Calculations on the (130) surface of Ti3CP (space group Cmcm) with DFT (r2SCAN) yield an E_vac − E_F of 4.01 eV.
With DFT (r2SCAN), we obtain for CuGa2Ti3 (space group Cmmm, no. 65) an equilibrium crystal shape (ECS) elongation of 1.16, an equilibrium morphology flatness of 1.06, a ⟨γ⟩_Wulff of 1.763 J/m2, a formation energy ΔE_f for a 5 nm crystallite of -0.195 eV/atom and a sphericity of the equilibrium crystal shape of 0.92.
With spin-polarised G₀W₀@HSE06 (with r2SCAN+U's spin-orbit coupling added), we obtain for manganese titanate (space group R3c, no. 161) (start: HSE06) a QP band gap E_g (G0W0/HSE06, with SOC) of 3.92 eV, an exchange splitting of the conduction band minimum from G0W0 on top of HSE06 including spin-orbit coupling of 0.00 eV and a separation between the CBM and the lowest empty d state in spin-orbit-corrected one-shot GW starting from HSE06 of 0.00 eV.
Calculations on Ti3ON (space group R3c) with DFT (r2SCAN) yield a magnetic moment of 0.00 μ_B/atom.